DFT results

According to GGA-PBEsol, Zr₂IrZn (Fm3̄m) has a theoretical density of 10.32 g/cm³, an E_hull (compound itself excluded from the hull) of 108 meV per atom and a Fermi-level density of states of 0.86 per eV per atom.

According to r²SCAN, SrAuGa (Imm2) has a theoretical density of 8.21 g/cm³, an E_hull (compound itself excluded from the hull) of -19 meV per atom, a cohesive energy (E_coh) of 3.41 eV atom⁻¹ and a Fermi-level density of states of 0.49 per eV per atom.

According to r²SCAN, SrGa₂Si₂O₈ (Pnma) has a theoretical density of 3.76 g/cm³, an E_hull (compound itself excluded from the hull) of 20 meV per atom and a cohesive energy (E_coh) of 5.80 eV atom⁻¹.

Experiment gives TiN (Fm-3m) a density of 5.44 g/cm³ (NaCl type). According to GGA-PBEsol, rock-salt TiN (Fm-3m) has a theoretical density of 5.53 g/cm³, an E_hull (compound itself excluded from the hull) of -76 meV per atom and a Fermi-level density of states of 0.40 per eV per atom.

At the r²SCAN level, Li₂ScZn₄ (I4/mmm) shows a theoretical density of 4.98 g/cm³, an E_hull (compound itself excluded from the hull) of 31 meV per atom, a cohesive energy (E_coh) of 2.13 eV atom⁻¹ and a Fermi-level density of states of 0.36 per eV per atom.

At the r²SCAN level, Y₂ZrN₃ (C2/m) shows a theoretical density of 6.33 g/cm³, an E_hull (compound itself excluded from the hull) of 3 meV per atom, a cohesive energy (E_coh) of 6.69 eV atom⁻¹ and a Fermi-level density of states of 0.18 per eV per atom.

According to r²SCAN, RbScO2 (P63/mmc) has a theoretical density of 4.61 g/cm³, an E_hull (compound itself excluded from the hull) of -27 meV per atom and a cohesive energy (E_coh) of 5.55 eV atom⁻¹.

At the r²SCAN level, Mn2Co3Si (P-3m1) shows a theoretical density of 7.87 g/cm³, an E_hull (compound itself excluded from the hull) of 24 meV per atom, a cohesive energy (E_coh) of 4.57 eV atom⁻¹ and a Fermi-level density of states of 0.23 per eV per atom.

At the r²SCAN level, Zn₃TeS₂ (Cc) shows a theoretical density of 4.81 g/cm³, an E_hull (compound itself excluded from the hull) of 42 meV per atom and a cohesive energy (E_coh) of 2.89 eV atom⁻¹.

According to r²SCAN, Ti₄GeN₃ (P6₃/mmc) has a theoretical density of 5.73 g/cm³, an E_hull (compound itself excluded from the hull) of 10 meV per atom, a cohesive energy (E_coh) of 6.24 eV atom⁻¹ and a Fermi-level density of states of 0.45 per eV per atom.

At the r2SCAN+rVV10 level, ordered Bi₂Se₁.₅S₁.₅ (R3m) shows a theoretical density of 7.05 g/cm³, an E_hull (compound itself excluded from the hull) of 9 meV per atom and a cohesive energy (E_coh) of 3.19 eV atom⁻¹.

At the r²SCAN level, Y2Sn (Pnma) shows a theoretical density of 5.79 g/cm³, an E_hull (compound itself excluded from the hull) of 71 meV per atom, a cohesive energy (E_coh) of 4.53 eV atom⁻¹ and a Fermi-level density of states of 0.48 per eV per atom.

At the r²SCAN level, Mg2PN3 (Cmc21) shows a theoretical density of 3.12 g/cm³, an E_hull (compound itself excluded from the hull) of -244 meV per atom and a cohesive energy (E_coh) of 4.65 eV atom⁻¹.

According to r2SCAN+rVV10, ordered Ga₀.₅Al₀.₅P (P4̄m2) has a theoretical density of 3.25 g/cm³, an E_hull (compound itself excluded from the hull) of 4 meV per atom and a cohesive energy (E_coh) of 4.09 eV atom⁻¹.

At the r²SCAN level, ordered AgGa₀.₅Al₀.₅Te₂ (I4̄) shows a theoretical density of 5.56 g/cm³, an E_hull (compound itself excluded from the hull) of 1 meV per atom and a cohesive energy (E_coh) of 3.04 eV atom⁻¹.

At the r²SCAN level, HfZrC (Imma) shows a theoretical density of 9.20 g/cm³, an E_hull (compound itself excluded from the hull) of 11 meV per atom, a cohesive energy (E_coh) of 7.31 eV atom⁻¹ and a Fermi-level density of states of 0.31 per eV per atom.

At the r²SCAN level, Zr₂CuGa₃ (Cm) shows a theoretical density of 7.49 g/cm³, an E_hull (compound itself excluded from the hull) of -7 meV per atom, a cohesive energy (E_coh) of 4.56 eV atom⁻¹ and a Fermi-level density of states of 0.33 per eV per atom.

According to r²SCAN, YCu₄Al₂ (I4/mmm) has a theoretical density of 6.40 g/cm³, an E_hull (compound itself excluded from the hull) of 19 meV per atom, a cohesive energy (E_coh) of 4.21 eV atom⁻¹ and a Fermi-level density of states of 0.37 per eV per atom.

According to r²SCAN, TiTaC2 (P4/mmm) has a theoretical density of 9.85 g/cm³, an E_hull (compound itself excluded from the hull) of -1 meV per atom, a cohesive energy (E_coh) of 7.87 eV atom⁻¹ and a Fermi-level density of states of 0.29 per eV per atom.

At the r2SCAN+rVV10 level, GaGeSe (R3̄m) shows a theoretical density of 5.09 g/cm³, an E_hull (compound itself excluded from the hull) of 8 meV per atom and a cohesive energy (E_coh) of 3.71 eV atom⁻¹.

According to r²SCAN, Sc₂Ge (Cmcm) (no spin) has a theoretical density of 4.28 g/cm³, a cohesive energy (E_coh) of 4.70 eV atom⁻¹ and a Fermi-level density of states of 0.357 per eV per atom.

At the r²SCAN level, InNbO3 (Fd-3m) shows a theoretical density of 5.74 g/cm³, an E_hull (compound itself excluded from the hull) of 69 meV per atom, a cohesive energy (E_coh) of 5.75 eV atom⁻¹ and a Fermi-level density of states of 0.05 per eV per atom.

At the r²SCAN level, Nd₂ScSi₂ (P4/mbm) shows a theoretical density of 5.35 g/cm³, an E_hull (compound itself excluded from the hull) of -10 meV per atom and a Fermi-level density of states of 0.59 per eV per atom.

According to r²SCAN, CaAgSi₂ (Cmcm) has a theoretical density of 4.28 g/cm³, an E_hull (compound itself excluded from the hull) of 131 meV per atom, a cohesive energy (E_coh) of 3.83 eV atom⁻¹ and a Fermi-level density of states of 0.30 per eV per atom.

According to r²SCAN, Ti2Ni3Si (P63/mmc) has a theoretical density of 6.71 g/cm³, an E_hull (compound itself excluded from the hull) of 19 meV per atom, a cohesive energy (E_coh) of 5.30 eV atom⁻¹ and a Fermi-level density of states of 0.86 per eV per atom.

According to r²SCAN, Eu3InO (Pm-3m) has a theoretical density of 7.61 g/cm³, an E_hull (compound itself excluded from the hull) of -35 meV per atom, a cohesive energy (E_coh) of 3.88 eV atom⁻¹ and a Fermi-level density of states of 1.55 per eV per atom.

At the r²SCAN level, thortveitite-type Ca₂As₂O₇ shows a theoretical density of 3.59 g/cm³, an E_hull (compound itself excluded from the hull) of 9 meV per atom and a cohesive energy (E_coh) of 4.98 eV atom⁻¹.

At the r²SCAN level, La₃GaO₆ (Cmc2₁) shows a theoretical density of 6.12 g/cm³, an E_hull (compound itself excluded from the hull) of -6 meV per atom and a cohesive energy (E_coh) of 6.51 eV atom⁻¹.

At the r²SCAN level, Ba₃Bi₂TeO₉ (P3̄c1) shows a theoretical density of 7.39 g/cm³, an E_hull (compound itself excluded from the hull) of -4 meV per atom and a cohesive energy (E_coh) of 4.67 eV atom⁻¹.

According to r²SCAN, FeSn2 (I4/mcm) has a theoretical density of 8.45 g/cm³, an E_hull (compound itself excluded from the hull) of 124 meV per atom, a cohesive energy (E_coh) of 3.60 eV atom⁻¹ and a Fermi-level density of states of 0.18 per eV per atom.

As measured, Ta2C (P-3m1) has a density of 15.1 g/cm³ (298 K). As measured, Ta2C (hexagonal) has a cohesive energy of 8.58 eV per atom (atomization energy from thermochemical data at 298 K). According to r²SCAN, alpha-Ta₂C (P3̄m1) has a theoretical density of 14.99 g/cm³, a cohesive energy (E_coh) of 8.54 eV atom⁻¹ and a Fermi-level density of states of 0.21 per eV per atom.

At the r²SCAN level, V₃GaC (Pnma) shows a theoretical density of 6.36 g/cm³, an E_hull (compound itself excluded from the hull) of 96 meV per atom, a cohesive energy (E_coh) of 5.30 eV atom⁻¹ and a Fermi-level density of states of 0.33 per eV per atom.